First-principles data

crystal & system & functional & remark & relaxation volume ΔV_rel of the +1 charge state, Fermi energy at the valence band edge [Å^3] & Ω_rel for q = +1 with EF at the conduction-band minimum [Å^3] & strain derivative of the defect formation energy, dE_f/dε, for biaxial tension in the (001) plane, q = +1, EF at the VBM [meV/%] & strain derivative of the defect formation energy for uniaxial stress along [100] (tensile strain positive), charge state +1, EF at the VBM, minimum over defect orientations [meV/%] & max ∂E_form/∂ε for [100] uniaxial stress, tension positive, maximum taken over orientations, charge state q = +1, εF = VBM [meV/%] \\
\hline
4H-silicon carbide & Cl substitutional on C paired with an Al substitutional on Si, in its lowest form at each charge & DFT-r2SCAN & not checked against measurements & 14.0 & 14.3 & -450 & -187 & -166 \\